## (111)-oriented ZnRhRuTa surface (F-43m), top layer Zn, then Ru and, on the other side, top layer Rh, then Ta
DFT-r2SCAN results
surface energy averaged over both terminations: 2.95 J/m^2
tensile surface stress averaged over both faces and all in-plane directions: 2.4 N/m

## WZnN₂ (P6₃/mmc), nitrogen interstitial, in equilibrium with the phases into which the crystal would decompose
r2SCAN with HSE06 band edges results
remark: further charges may be stable
defect formation energy with E_F halfway between the VBM and CBM: 3.37 eV

## (100)-oriented Ba surface (Im-3m), top layer half a plane of Ba, then Ba
DFT-r2SCAN results
direction-averaged surface stress (tensile positive): 0.2 N/m

## MgZnSi2As4 (I-4)
DFT-r2SCAN results
calculated band gap E_g: 1.49 eV

## (101)-oriented Ba₃SiO₅ surface (I4/mcm), top layer half a plane of O, then O and Ba, from the bulk band edges
DFT-HSE06 results
conduction band minimum below the vacuum level: 0.05 eV

## GaAl3O6 (R-3), Al vacancy, site 6c at 0 0 0.43
r2SCAN with HSE06 band edges results
no. of unpaired electrons for defect charge -2: 1
no. of unpaired electrons for defect charge -3: 0.00

## (10-11)-oriented NiCsI₃ surface (P6₃/mmc), top layer I (out of CsI), then Ni, CsI and 2 I, from the bulk band edges
r2SCAN+U+rVV10 results
conduction band minimum below the vacuum level: 4.00 eV

## GaInZnO₄ (R3m), fluorine interstitial
DD-RSH-CAM results
remark: further charges may be stable
zero-phonon transition energy for electron capture by the q = 0 defect: 2.15 eV
structural relaxation energy after a defect of charge 0 captures an electron: 2.55 eV

## cubic Y₂O₃ (Ia-3), oxygen interstitial next to aluminum replacing yttrium
DFT-HSE06 results
ε(2+/0) − E_v: 1.03 eV
E_c − ε(2+/0): 4.63 eV
ε(0/2-) − E_v: 2.36 eV
E_c − ε(0/2-): 3.30 eV

## pseudocubic Si₃P₄ (P-43m), silicon interstitial, in the growth that favours it most
r2SCAN with HSE06 band edges results
remark: further charges may be stable
formation energy at the VBM for charge state +4: -0.61 eV

## SrAl4 (I4/mmm), dilute Cu solute
DFT-r2SCAN results
remark: it replaces Al
enthalpy of solution at saturation: -0.08 eV
solute misfit volume: -11.1 Å³ per solute atom
strongest solute–vacancy binding energy among neighboring sites: -0.21 eV

## (001)-oriented AlMnCr surface (I4mm), top layer Al, then Mn
DFT-r2SCAN results
work function Φ: 4.04 eV

## ceria (CeO₂) (Fm-3m), aluminum interstitial, in the growth that favours it most
r2SCAN with HSE06 band edges results
remark: further charges may be stable
formation energy at the VBM for charge state +3: -4.52 eV
formation energy at the VBM for charge state +2: -1.64 eV

## InBi₂AgS₅ (Cmc2₁), tin replacing indium
r2SCAN with HSE06 band edges results
zero-phonon line (ZPL) for hole capture at q = -1: 0.98 eV
relaxation energy for hole capture in charge state -1: 0.38 eV
⟨ħω⟩ (h⁺ capture, initial q = -1): 26 meV
lower bound on the Huang–Rhys factor S for hole capture in charge state -1: 14.4
classical hole capture barrier (q = -1): 0.24 eV
free-to-bound emission peak (radiative hole capture, initial q = -1): 0.60 eV

## (011)-oriented BaTeSe₃ surface (Pnma), top layer Se, then Ba, from the bulk band edges
DFT-HSE06 results
conduction band minimum below the vacuum level: 3.20 eV

## (001)-oriented MgBa₂B₂S₆ surface (C2/m), top layer Ba, then 2 S, from the bulk band edges
DFT-HSE06 results
ionization energy: 5.13 eV